Ca2Ag3AuSi2S8 (P2) | DFT-r2SCAN | calculated energy band gap: 1.5 eV
CaMg3 (P63/mmc), (10-11) surface, 11.8 Å film | DFT-HSE06 | calculated energy band gap: 0.0 eV
SrMg2In6 (100) (Immm), 8.9 Å film | DFT-PBEsol | calculated energy band gap: 0.0 eV
AgCu2BiSe4 (Fmm2) | DFT (LDA) | calculated energy band gap: 0.0 eV
ScGa2CrO6 (R3) | DFT-r2SCAN | calculated energy band gap: 3.0 eV
Ir5Rh4 (001) (Immm), 11.4 Å film | HISS | calculated energy band gap: 0.0 eV
Pt5Sn (100) (C2/m), 12.5 Å film | HISS | calculated energy band gap: 0.0 eV
NbGaF6 (P-1) | DFT-HSE06 | calculated energy band gap: 3.9 eV
scheelite-type barium tungstate | HSE06@PBE | calculated energy band gap: 6.5 eV
Fe4PtNi (110) (Pmmm), 4.2 Å film | PBEsol+DMFT | calculated energy band gap: 0.0 eV
TiNb2Mo3 (010) (Cmm2), 6.8 Å film | DFT-HSE06 | calculated energy band gap: 0.0 eV
SiGe2N4 (010) (P21/m), 6.0 Å film | HSE06@PBE | calculated energy band gap: 2.7 eV
CaPt2AlSi (P4/nmm), (100) surface, 4.1 Å film | HSE12 | calculated energy band gap: 0.0 eV
K2BC3N3 (010) (Fdd2), 10.0 Å film | DFT (LDA) | calculated energy band gap: 2.4 eV
La2HfZrPt2 (001) (Ibam), 9.3 Å film | DFT-r2SCAN | calculated energy band gap: 0.0 eV
FePt2Zn (110) (P4/mmm), 7.8 Å film | DFT-HSE06 | calculated energy band gap: 0.0 eV